First-principles data

According to r²SCAN+SOC, Zn₄P₆N₁₂Se [I4̄3m] has a hole-band spin splitting of 0.00 meV and a spin-orbit-induced spin splitting in the conduction band of 0.00 meV.
At the r²SCAN+rVV10 shifted to the HSE06 gap level, C11H19NO4 [P1] shows a direct absorption onset at α = 1 μm⁻¹ of 6.29 eV, a computed absorption onset relative to the band gap of 0.09 eV, a direct absorption onset at α = 10 μm⁻¹ of 6.33 eV, a coefficient of direct absorption for 589 nm light of 0.00 per μm and an ideal PCE at 0.5 μm absorber thickness (direct transitions only) of 0.0 %.
According to DFT (r2SCAN), Pd₃InAl₂ [P4/mmm] has a Drude plasma energy ħΩ_p of 7.01 eV, a r.m.s. Fermi speed of 10.7 ×10⁵ m/s, a resistivity–mean free path product (ρλ) of 10.9 ×10⁻¹⁶ Ω m², a smallest principal plasma frequency of 5.53 eV, a maximum plasma frequency of 7.64 eV and a resistivity–mean free path product along the best axis of 9.07 ×10⁻¹⁶ Ω m².
According to DFT (r2SCAN), HfTaC₂ [R3̄m] has an average Bader charge of Hf of 2.03 e, an average Bader charge of Ta of 2.04 e and an average Bader charge of C of -2.04 e.
At the DFT (r2SCAN) level, ZrMnSi₂ [Immm] shows an imaginary part of the interband dielectric function at 0.5 eV of 60, an imaginary part of the interband dielectric function at 0.75 eV of 48, an imaginary part of the interband dielectric function at 1 eV of 36, an imaginary part of the interband dielectric function at 1.25 eV of 31, an imaginary part of the interband dielectric function at 1.5 eV of 25 and an imaginary part of the interband dielectric function at 2 eV of 19.
According to DFT (r2SCAN), Zr₂Al₃Si₂ [C2/m] has a wavelength of the reflectance dip of 600 nm and a reflectivity at the dip of 51 %.
At the GW (G0W0@r²SCAN) level, ordered Hg₀.₅Zn₀.₅Te [P4̄m2] shows a computed band gap Eg of 1.04 eV.
According to DFT (r2SCAN), CrFe₂AlC [P4/mmm] has a per-atom electron population of the occupied Cr(3d) states of 5.3, a normalized first moment of the occupied Cr 3d projected density of states about EF of -2.24 eV, a per-atom electron population of the occupied Fe(3d) states of 6.6, a normalized first moment of the occupied Fe 3d projected density of states about EF of -2.87 eV, a per-atom electron population of the occupied Al(3p) states of 2.4 and a normalized first moment of the occupied Al 3p projected density of states about EF of -3.59 eV.